anatase TiO2 (I41/amd), vacancy of O, in its lowest form at each charge
functional: hybrid DFT (HSE06)
remark: not checked against measurements
E_form(ε = -1%) − E_form(ε = 0), uniaxial σ ∥ [100], q = +2, EF = EV, lowest-energy orientation: -72 meV